First-principles data

Crystal; Symmetry; System; Theory; μ(Mg) in the lowest-energy state [Bohr magnetons]; Relaxation volume in the lowest-energy state [Å^3]; Shortest Mg–Al interatomic distance in the most stable configuration [Å]; Shortest Mg–Ru interatomic distance in the most stable configuration [Å]
Al3 Ru2; I4/mmm, tetragonal; vacancy-mediated migration of Mg, substitutional on the Ru site, paired with V_Ru; r²SCAN; 0; 6.3; 2.72; 3.03